* K4Sb3 in Cmcm: r²SCAN+rVV10 Sb–Sb nearest-neighbor distance 2.79 Å, minimum potassium–antimony bond distance d_min 3.52 Å
* Ho5Ir4Si10 in P4/mbm: r2SCAN meta-GGA Si–Si nearest-neighbor distance 2.36 Å, minimum iridium–silicon bond distance d_min 2.37 Å, minimum holmium–silicon bond distance d_min 2.86 Å
* Cs3La2PaSe6 in C2/m: r²SCAN+rVV10 minimum protactinium–selenium bond distance d_min 2.93 Å, minimum lanthanum–selenium bond distance d_min 3.04 Å, minimum cesium–selenium bond distance d_min 3.57 Å
* LiY5Se8 in F-43m: r²SCAN+rVV10 minimum lithium–selenium bond distance d_min 2.63 Å, minimum yttrium–selenium bond distance d_min 2.72 Å
* V2CrB2 in P4/mbm: r2SCAN meta-GGA B–B nearest-neighbor distance 1.79 Å, minimum vanadium–boron bond distance d_min 2.23 Å, minimum chromium–boron bond distance d_min 2.27 Å
* FeRhSb6 in C2/m: r2SCAN meta-GGA minimum iron–antimony bond distance d_min 2.57 Å, minimum rhodium–antimony bond distance d_min 2.61 Å
* K3NaCu2H6 in P-3m1: r2SCAN meta-GGA minimum copper–hydrogen bond distance d_min 1.59 Å, minimum sodium–hydrogen bond distance d_min 2.37 Å, minimum potassium–hydrogen bond distance d_min 2.66 Å
* RbCaPuCl6 in P-31c: r²SCAN+rVV10 minimum calcium–chlorine bond distance d_min 2.73 Å, minimum plutonium–chlorine bond distance d_min 2.73 Å, minimum rubidium–chlorine bond distance d_min 3.24 Å
* FrRbTeF6 in P3: r2SCAN meta-GGA minimum tellurium–fluorine bond distance d_min 1.97 Å, minimum rubidium–fluorine bond distance d_min 2.87 Å, minimum francium–fluorine bond distance d_min 3.10 Å
* Cs2TeS2 in Cmc21: r²SCAN+rVV10 minimum tellurium–sulfur bond distance d_min 2.42 Å, minimum cesium–sulfur bond distance d_min 3.50 Å
* V4O5F7 in P1: r²SCAN+U minimum vanadium–oxygen bond distance d_min 1.61 Å, minimum vanadium–fluorine bond distance d_min 1.88 Å
* NpSnCl6 in R-3: r²SCAN+rVV10 minimum neptunium–chlorine bond distance d_min 2.61 Å, minimum tin–chlorine bond distance d_min 2.82 Å
* Cm2Rh3Cu in R-3m: r2SCAN meta-GGA minimum rhodium–copper bond distance d_min 2.58 Å, minimum Cm–Rh interatomic distance 2.98 Å
* MgNiPtIn in F-43m: r2SCAN meta-GGA minimum magnesium–nickel bond distance d_min 2.73 Å, minimum magnesium–platinum bond distance d_min 2.73 Å, minimum nickel–indium bond distance d_min 2.73 Å
* RbBaPaSe4 in I4mm: r²SCAN+rVV10 minimum protactinium–selenium bond distance d_min 2.68 Å, minimum barium–selenium bond distance d_min 3.22 Å, minimum rubidium–selenium bond distance d_min 3.27 Å
* MgCu2-type dysprosium dialuminide: r2SCAN meta-GGA Al–Al nearest-neighbor distance 2.77 Å, minimum dysprosium–aluminum bond distance d_min 3.25 Å
* NaGd2WO6 in C2/m: r²SCAN+U minimum tungsten–oxygen bond distance d_min 1.92 Å, minimum sodium–oxygen bond distance d_min 2.22 Å, minimum gadolinium–oxygen bond distance d_min 2.28 Å
* NbRuTe in R-3m: r²SCAN+rVV10 minimum ruthenium–niobium bond distance d_min 2.42 Å, minimum ruthenium–tellurium bond distance d_min 2.75 Å
* NaTl2AsF6 in Fm-3m: r2SCAN meta-GGA minimum arsenic–fluorine bond distance d_min 2.06 Å, minimum sodium–fluorine bond distance d_min 2.26 Å, minimum thallium–fluorine bond distance d_min 3.05 Å
* LaMg2Ag2 in I4/mmm: r2SCAN meta-GGA Ag–Ag nearest-neighbor distance 2.78 Å, minimum magnesium–silver bond distance d_min 2.82 Å, minimum lanthanum–silver bond distance d_min 3.35 Å
* La5Y3S8 in R-3m: r2SCAN meta-GGA minimum yttrium–sulfur bond distance d_min 2.79 Å, minimum lanthanum–sulfur bond distance d_min 2.88 Å
* Mn (manganese metal) in Cmcm: r2SCAN meta-GGA Mn–Mn nearest-neighbor distance 2.69 Å
* BaCuSi in P2_13: r2SCAN meta-GGA minimum copper–silicon bond distance d_min 2.37 Å, minimum barium–copper bond distance d_min 3.14 Å
* MnCo5 in C2/m: r2SCAN meta-GGA Co–Co nearest-neighbor distance 2.42 Å, minimum manganese–cobalt bond distance d_min 2.47 Å